Simulation summary

We ran r2SCAN on Rb$_2$Sc$_6$Se$_9$ in P$\bar{3}$1m and found that its total magnetic moment per atom is 0.00 Bohr magnetons per atom. We ran PBEsol on Mn$_{15}$Ni$_{47}$BeB in Imm2 and found that its total magnetic moment per atom is 1.03 Bohr magnetons per atom. When LaErO3 in P3m1 is calculated with r2SCAN (remark: 4f moments left out), the total magnetic moment per atom is 0.00 Bohr magnetons per atom. We ran r2SCAN on Ti$_3$CrC$_4$ in I4/mmm and found that its total magnetic moment per atom is 0.00 Bohr magnetons per atom. We ran r2SCAN on Mn2AlO6 in P42/mnm (remark: the magnetic order is undecided) and found that its total magnetic moment per atom is 0.00 Bohr magnetons per atom. We ran r2SCAN on Ba2LaYPd4 in P2/c and found that its total magnetic moment per atom is 0.00 Bohr magnetons per atom. When TiGe$_{23}$N$_{32}$ in R$\bar{3}$m is calculated with r2SCANh, the total magnetic moment per atom is 0.00 Bohr magnetons per atom. We ran r2SCAN+rVV10 on LaBN$_2$ in R$\bar{3}$c and found that its total magnetic moment per atom is 0.00 Bohr magnetons per atom. When CdPdIn$_2$Te$_4$ in I$\bar{4}$2m is calculated with r2SCAN+rVV10, the total magnetic moment per atom is 0.00 Bohr magnetons per atom. When Ba3InSb3 in Cmce is calculated with r2SCAN+rVV10, the total magnetic moment per atom is 0.00 Bohr magnetons per atom. When AsP in Pnma is calculated with vdW-DF3-opt2, the total magnetic moment per atom is 0.00 Bohr magnetons per atom. When spinel cadmium thioaluminate is calculated with HSEsol, the total magnetic moment per atom is 0.00 Bohr magnetons per atom. When Ni3IrAs4S4 in P1 is calculated with OFR2, the total magnetic moment per atom is 0.00 Bohr magnetons per atom. We ran r2SCAN+rVV10 on Cs$_2$MoTeF$_{12}$ in P1 and found that its total magnetic moment per atom is 0.00 Bohr magnetons per atom. When AcCo$_2$Si$_2$ in I4/mmm is calculated with r2SCAN (remark: the magnetic order is undecided), the total magnetic moment per atom is 0.00 Bohr magnetons per atom. When TaNi13Pd2Al4 in P4/mmm is calculated with r2SCAN (remark: the magnetic order is undecided), the total magnetic moment per atom is 0.13 Bohr magnetons per atom. When PtGaGeSe6 in Cm is calculated with r2SCAN+D4, the total magnetic moment per atom is 0.00 Bohr magnetons per atom. When Cs$_5$Cd$_3$F$_{11}$ in P4/mmm is calculated with r2SCAN+rVV10, the total magnetic moment per atom is 0.00 Bohr magnetons per atom. When Ac2Ti3O9 in P-3m1 is calculated with r2SCAN, the total magnetic moment per atom is 0.00 Bohr magnetons per atom. When KRh$_4$Ga$_2$Bi$_2$ in P4/mmm is calculated with r2SCAN, the total magnetic moment per atom is 0.00 Bohr magnetons per atom. When TlMg$_3$Hg$_4$Cd$_8$S$_{16}$ in P$\bar{4}$2m is calculated with HSEsol, the total magnetic moment per atom is 0.00 Bohr magnetons per atom. When Cs$_3$LiCuCl$_5$ in Pnma is calculated with r2SCAN+rVV10, the total magnetic moment per atom is 0.00 Bohr magnetons per atom. We ran r2SCAN+rVV10 on zinc aluminum telluride (ZnAl$_2$Te$_4$) in I$\bar{4}$ and found that its total magnetic moment per atom is 0.00 Bohr magnetons per atom. When Ga4Hf3O12 in C2/m is calculated with r2SCAN, the total magnetic moment per atom is 0.00 Bohr magnetons per atom.